Calculated properties

r2SCAN gives BaSrHg4 in P6/mmm a V_zz(Hg) of 34.2 ×10²¹ V/m² and a η of the EFG at Hg of 0.00.
r2SCAN+rVV10 gives CoIrBi6 in C2/m, #12 a V_zz(Ir) of -2.48 ×10²¹ V/m² and a η of the EFG at Ir of 0.31.
r2SCAN predicts that CaRhPtGa2 in I-4m2, #119 has a V_zz(Pt) of 11.9 ×10²¹ V/m², a η of the EFG at Pt of 0.00 and a η of the EFG at Ga of 0.09.
r2SCAN+rVV10 predicts that Ag3OsBr6Cl2 in C2/m has a V_zz(Os) of -8.83 ×10²¹ V/m², a η of the EFG at Os of 0.63, an Os quadrupolar coupling magnitude of 184 MHz and a max. NQR freq. (Os) of 97.7 MHz.
r2SCAN predicts that Rb3NaIrO6 in R-3c, #167 has a V_zz(Ir) of -34.2 ×10²¹ V/m², a η of the EFG at Ir of 0.01, an Ir quadrupolar coupling magnitude of 674 MHz and a max. NQR freq. (Ir) of 337 MHz.
r2SCAN+U predicts that CuMnFe4O8 in F-43m has a V_zz(Cu) of 22.9 ×10²¹ V/m², a η of the EFG at Cu of 0.00, a Cu quadrupolar coupling magnitude of 122 MHz, a max. NQR freq. (Cu) of 60.9 MHz, a V_zz(Mn) of 0.20 ×10²¹ V/m² and a η of the EFG at Mn of 0.00.
r2SCAN predicts that Pd12PtZn3 in P4/mmm, #123 has a V_zz(Pt) of -6.70 ×10²¹ V/m² and a η of the EFG at Pt of 0.00.
r2SCAN predicts that La5Zn2Sn in I4/mcm has a V_zz(Zn) of 2.75 ×10²¹ V/m², a η of the EFG at Zn of 0.56, a Zn quadrupolar coupling magnitude of 8.10 MHz, a max. NQR freq. (Zn) of 2.30 MHz, a V_zz(Sn) of -12.3 ×10²¹ V/m² and a η of the EFG at Sn of 0.00.
r2SCAN gives Ba8NiAgAu2 in P2/m, #10 a V_zz(Au) of 4.70 ×10²¹ V/m², a η of the EFG at Au of 0.81, an Au quadrupolar coupling magnitude of 62.2 MHz and a max. NQR freq. (Au) of 34.4 MHz.
r2SCAN predicts that Ir2TiSi in Cmcm has a V_zz(Ir) of -10.2 ×10²¹ V/m², a η of the EFG at Ir of 0.93, an Ir quadrupolar coupling magnitude of 200 MHz and a max. NQR freq. (Ir) of 114 MHz.
r2SCAN gives Au4Sb in I4/m a V_zz(Au) of 4.62 ×10²¹ V/m², a η of the EFG at Au of 0.50, an Au quadrupolar coupling magnitude of 61.1 MHz and a max. NQR freq. (Au) of 31.8 MHz.
r2SCAN gives MgIr2Ge in Cmcm, #63 a V_zz(Ir) of -4.64 ×10²¹ V/m² and a η of the EFG at Ir of 0.58.
r2SCAN predicts that SrIrPdAl5 in Imm2, #44 has a V_zz(Ir) of -2.71 ×10²¹ V/m² and a η of the EFG at Ir of 0.80.
r2SCAN predicts that Ba6RhPdAu2 in R3, #146 has a V_zz(Rh) of 0.03 ×10²¹ V/m².
r2SCAN gives PdPtGe4 in Pnc2, #30 a V_zz(Pt) of -12.2 ×10²¹ V/m² and a η of the EFG at Pt of 0.81.
r2SCAN gives Hf3Ir2Zn in Cmmm, #65 a V_zz(Ir) of 6.90 ×10²¹ V/m², a η of the EFG at Ir of 0.13, an Ir quadrupolar coupling magnitude of 136 MHz and a max. NQR freq. (Ir) of 68.3 MHz.
r2SCAN predicts that CaRhPtSi2 in I-4m2 has a V_zz(Pt) of -1.85 ×10²¹ V/m², a η of the EFG at Pt of 0.00, a V_zz(Si) of -0.57 ×10²¹ V/m² and a η of the EFG at Si of 0.21.
r2SCAN predicts that Ba2MgIn in Cmcm, #63 has a V_zz(Ba) of 3.85 ×10²¹ V/m², a η of the EFG at Ba of 0.55, a Ba quadrupolar coupling magnitude of 22.0 MHz, a max. NQR freq. (Ba) of 11.5 MHz, a V_zz(Mg) of -1.70 ×10²¹ V/m² and a η of the EFG at Mg of 0.61.
r2SCAN+rVV10 predicts that CsCuHg2Cl8 in P-1, #2 has a V_zz(Hg) of -53.5 ×10²¹ V/m², a η of the EFG at Hg of 0.24, a Hg quadrupolar coupling magnitude of 501 MHz and a max. NQR freq. (Hg) of 253 MHz.
r2SCAN gives Ba2PtCuAl4 in Amm2, #38 a V_zz(Pt) of 21.0 ×10²¹ V/m², a η of the EFG at Pt of 0.51 and a V_zz(Cu) of -1.46 ×10²¹ V/m².
r2SCAN gives Ca2AuAl in Amm2 a V_zz(Au) of -22.8 ×10²¹ V/m², a η of the EFG at Au of 0.64, an Au quadrupolar coupling magnitude of 301 MHz and a max. NQR freq. (Au) of 161 MHz.
r2SCAN gives Y3MgRuIr2Zn2 in Amm2, #38 a V_zz(Ir) of 16.8 ×10²¹ V/m², a η of the EFG at Ir of 0.50, an Ir quadrupolar coupling magnitude of 332 MHz and a max. NQR freq. (Ir) of 173 MHz.
r2SCAN predicts that La3MgIn in C2/m, #12 has a V_zz(Mg) of -0.35 ×10²¹ V/m², a η of the EFG at Mg of 0.70, a Mg quadrupolar coupling magnitude of 1.70 MHz, a max. NQR freq. (Mg) of 0.472 MHz, a V_zz(In) of 12.6 ×10²¹ V/m² and a η of the EFG at In of 0.48.
r2SCAN predicts that Mg2IrIn in P4/mmm has a V_zz(Ir) of 19.2 ×10²¹ V/m² and a η of the EFG at Ir of 0.00.
r2SCAN gives Ti4IrPd in P4/mmm, #123 a V_zz(Ir) of -12.4 ×10²¹ V/m², a η of the EFG at Ir of 0.00, an Ir quadrupolar coupling magnitude of 244 MHz and a max. NQR freq. (Ir) of 122 MHz.
r2SCAN predicts that HfRhPtGa in I-4m2, #119 has a V_zz(Pt) of -3.13 ×10²¹ V/m² and a η of the EFG at Pt of 0.00.
r2SCAN predicts that Pd5Pt4Ge4 in I4/m, #87 has a V_zz(Pt) of 6.87 ×10²¹ V/m² and a η of the EFG at Pt of 0.83.
r2SCAN gives GeIrTe in P2_1/c, #14 a V_zz(Ir) of 12.7 ×10²¹ V/m² and a η of the EFG at Ir of 0.18.
r2SCAN+rVV10 gives PtTe5 in C2/m a V_zz(Pt) of -3.92 ×10²¹ V/m² and a η of the EFG at Pt of 0.50.
r2SCAN+rVV10 predicts that CuIrTe4 in C2/m, #12 has a V_zz(Ir) of 6.93 ×10²¹ V/m² and a η of the EFG at Ir of 0.10.
r2SCAN predicts that La2Ru3PtGe4 in P-4m2 has a V_zz(Pt) of -0.91 ×10²¹ V/m² and a η of the EFG at Pt of 0.00.
r2SCAN predicts that LaScPt2Zn2 in P-3m1, #164 has a V_zz(Pt) of 28.5 ×10²¹ V/m² and a η of the EFG at Pt of 0.00.